First-principles data

When dissolved Pt in CuAl2 (space group I4/mcm) (rich limits set by the pure elements or spontaneous vacancies, ignoring other compounds) is calculated with optB86b-vdW on r²SCAN geometries (remark: the same calculation in r2SCAN missed its lab check; this route is in doubt), the equilibrium activation energy for diffusion by the Al vacancy mechanism, relative to its most stable site (Cu-rich limit) is 2.40 eV and the activation energy for Al-vacancy-mediated diffusion at equilibrium under Al-rich conditions, referenced to the most stable site is 3.35 eV. We ran optB86b-vdW on r²SCAN geometries on Ta solute in TiAl₃ (space group No. 139) (rich limits set by the pure elements or spontaneous vacancies, ignoring other compounds) (remark: the same calculation in r2SCAN missed its lab check; this route is in doubt) and found that its equilibrium activation energy for diffusion by the Al vacancy mechanism, relative to its most stable site (Ti-rich limit) is 2.84 eV and its activation energy for Al-vacancy-mediated diffusion at equilibrium under Al-rich conditions, referenced to the most stable site is 5.44 eV. We ran RPBE on r²SCAN geometries on dissolved Mo in NiAl (space group Pm-3m) (rich limits set by the pure elements or spontaneous vacancies, ignoring other compounds) (remark: the same calculation in r2SCAN missed its lab check) and found that its equilibrium activation energy for diffusion by the Al vacancy mechanism, relative to its most stable site (Ni-rich limit) is 2.59 eV and its activation energy for Al-vacancy-mediated diffusion at equilibrium under Al-rich conditions, referenced to the most stable site is 4.85 eV. When Rh solute in Al₃Sc (space group No. 221) (rich limits set by the pure elements or spontaneous vacancies, ignoring other compounds) is calculated with PBEsol on r²SCAN geometries (remark: the same calculation in r2SCAN missed its lab check), the activation energy for Al-vacancy-mediated diffusion at equilibrium under Al-rich conditions, referenced to the most stable site is 3.35 eV and the equilibrium activation energy for diffusion by the Al vacancy mechanism, relative to its most stable site (Sc-rich limit) is 2.72 eV. We ran RPBE on r²SCAN geometries on Pd solute in RuAl (space group No. 221) (rich limits set by the pure elements or spontaneous vacancies, ignoring other compounds) (remark: the same calculation in r2SCAN missed its lab check; this route is in doubt) and found that its equilibrium activation energy for diffusion by the Al vacancy mechanism, relative to its most stable site (Ru-rich limit) is 6.62 eV and its activation energy for Al-vacancy-mediated diffusion at equilibrium under Al-rich conditions, referenced to the most stable site is 10.42 eV.